DFT results

At the r2SCAN meta-GGA level, Rb3K3P2 (P3m1) shows a volume of 37.5 Å³/atom.
According to r²SCAN+U, Al2V3O6 (C2/m) has a volume of 9.6 Å³/atom.
At the r2SCAN meta-GGA level, BaYCuO₃ (Cmce) shows a volume of 16.7 Å³/atom.
According to r2SCAN meta-GGA, LiLuO₂ (I4₁/amd) has a volume of 11.9 Å³/atom.
At the r2SCAN meta-GGA level, MgTa₂Mn (P4/nmm) shows a volume of 17.3 Å³/atom.
According to r2SCAN meta-GGA, BaGa2GeTe5 (Pm) has a volume of 37.5 Å³/atom.
According to r²SCAN+rVV10, GeSi2Se6 (C2/c) has a volume of 27.2 Å³/atom.
According to r²SCAN+rVV10, V2SiSe5 (P-1) has a volume of 22.2 Å³/atom.